Computed values

When molybdenum on the cadmium site in cadmium(II) telluride (CdTe) is calculated with DFT-HSE06, the highest stable charge is 2 e and the lowest stable charge is 0.00 e.

When an extra N atom in amorphous TaC (mean over cells) is calculated with DFT-r2SCAN (remark: not checked against measurements; a cell of the glass isn't fully settled; the settled glass's own saddles weren't calculated, which makes the barrier unsure; the chain of hops may not join up in DFT; an unconverged hop may be higher; a learned potential made the glass), the zero-point correction to the activation energy of permeation (from N2 gas) is 0.02 eV.

When a surface O atom (bonded to H and Si, and to In of the adsorbate; donating an H bond to N; level with the adsorbate-free surface's top heavy atom) beside intact adsorbed InMe3 on β-Si3N4(0001) with 6.0 OH and 6.0 NH per nm² (coverage 0.67 per nm²) is calculated with r2SCAN+rVV10 (remark: the surface is metastable, as it has a lower form), the bond length O-H is 0.99 Å, the bond length O-Si is 1.65 Å, the bond length O-In (to the adsorbate) is 2.40 Å and the hydrogen-bond length from H to its acceptor (donated to N) is 1.78 Å.

When Al on Sn's site next to Ta on Sn's site in rutile SnO2 [P42/mnm] (charge +1, spin 1/2, about Cs symmetry, nucleus: Sn with 6 O at 2.05 to 2.10 Å, 4.64 Å from the atom with the most spin, mean of 2 alike) is calculated with DFT-HSE06, the net spin on the atom (in its Voronoi cell) is 0.000 electrons, the net s spin on the atom (in its PAW sphere) is -0.001 electrons and the net d spin on the atom (in its PAW sphere) is 0.001 electrons.